Q: What does DFT-r2SCAN give for the Σ9(221) boundary between two fcc Al grains tilted symmetrically about [11̄0]?
A: The smallest distance between two Al atoms is 2.68 Å.

Task: estimate the DFT-r2SCAN result for the Σ17 (530)[001] symmetric tilt grain boundary in CsCl-type RuAl.
Answer: smallest distance between two Al atoms 2.62 Å, shortest aluminum-ruthenium distance 2.39 Å and smallest distance between two Ru atoms 2.59 Å